Computed values

Within r²SCAN+rVV10, the etch step (*O)3Si(OH) + HCOOH(g) → (*O)2Si(OCHO)(OH) + *OH (HCOOH breaking the Si-O back bond) on OH-terminated SiO2(101) (α-cristobalite, single silanols, 4.9 OH nm⁻²) (1.63 nm² cell) (remark: charges from the smooth valence density) is found to have a total QTAIM charge of the gas-derived atoms at the transition state of -0.09 e and a sum of the Bader charges of the atoms from the gas phase (products adsorbed) of -0.14 e.

Within r²SCAN+rVV10, the etch step *AlF + HF(g) → *AlF-F + H (on 1 N) (HF splitting its H-F bond) on AlN(10-10), with one F on each top Al and one H on each top N (0.93 nm² cell) (remark: charges from the smooth valence density) is found to have a sum of the Bader charges of the atoms from the gas phase (products adsorbed) of -0.49 e.

Within r²SCAN+rVV10, the etch step (*N)2SiF2 + HF(g) → (*N)SiF3 + *NH (HF breaking the Si-N back bond; once the site has reacted with 1 HF; the site also has a dative bond to *NH2) on β-Si3N4(0001) slab covered with 6.0 F/nm² and 6.0 NH/nm² (1.50 nm² cell) (remark: charges from the smooth valence density) is found to have a total QTAIM charge of the gas-derived atoms at the transition state of -0.20 e.

The etch step HF(g) → F (on 1 Al) + H (on 1 O) (HF splitting its H-F bond, starting over Al and O) on non-crystalline Al2O3 bearing 7.2 fluorine atoms per nm² (1.11 nm² cell) was studied in r²SCAN+rVV10 (remark: one patch of a glass that a learned potential made; the surface is metastable, as it has a lower form; charges from the smooth valence density), where its total QTAIM charge of the gas-derived atoms at the transition state equals -0.08 e.

The etch step SF4(g) → F (on 1 Ga) + SF3 (on 1 O) (SF4 breaking its S-F bond) on bare amorphous InGaZnO4 (1.16 nm² cell) was studied in r²SCAN+rVV10 (remark: one patch of a glass that a learned potential made; charges from the smooth valence density), where its sum of the Bader charges of the atoms from the gas phase (products adsorbed) equals -0.21 e.

The etch step HF(g) → F (on 1 Zr) + H (on 1 O) (HF splitting its H-F bond, starting over Zr and O) on hydroxylated monoclinic ZrO2(-111), with 4.5 bridging OH per nm² (1.33 nm² cell) was studied in r²SCAN+rVV10 (remark: charges from the smooth valence density), where its sum of the Bader charges of the atoms from the gas phase (products adsorbed) equals -0.10 e.

Within r²SCAN+rVV10, the etch step HF(g) → F (on 1 Ga) + H (on 1 N) (HF splitting its H-F bond, starting over Ga and N) on bare (10-10) surface of GaN (0.99 nm² cell) (remark: charges from the smooth valence density) is found to have a sum of the Bader charges of the atoms from the gas phase (products adsorbed) of -0.30 e.